Simulation summary

Task: estimate the r2SCAN+SOC result for Mg$_2$LaZn$_2$Sn$_2$ (#166) (remark: doubtful: it includes the strain energy of another functional's geometry).
Answer: energy of formation -0.34 eV/atom

Task: estimate the N12 result for PdAuSnSb (#156).
Answer: energy of formation -0.31 eV/atom

Task: estimate the mBEEF result for Ca4MgS5 (Immm).
Answer: energy of formation -2.21 eV/atom

Task: estimate the r2SCAN result for La$_6$CuSe$_5$ (#12).
Answer: energy of formation -1.90 eV/atom

Task: estimate the r2SCAN result for Ga$_8$Si$_3$GeO$_4$ (#5).
Answer: energy of formation -0.60 eV/atom

Task: estimate the HSE06 result for La$_4$Zn$_3$Ga (#166) (remark: doubtful: it includes the strain energy of another functional's geometry).
Answer: energy of formation -0.42 eV/atom

Q: What does HSE06 give for RuCoNi (#107) (remark: doubtful: it includes the strain energy of another functional's geometry)?
A: The energy of formation is 0.05 eV/atom.

Q: What does r2SCAN+D3(BJ)-ATM give for HfTiIrAl$_8$ (#139)?
A: The energy of formation is -0.53 eV/atom.

Task: estimate the WC result for Zn3Tl2Se6 (R3).
Answer: energy of formation -0.39 eV/atom

Task: estimate the PBEsol result for Cu6Se3SCl4 (R3).
Answer: energy of formation -0.19 eV/atom

Task: estimate the HSE06 result for Na4GaI5 (C2/m).
Answer: energy of formation -1.26 eV/atom

Task: estimate the BEEF-vdW result for Co$_4$SiGe$_3$ (#8).
Answer: energy of formation -0.20 eV/atom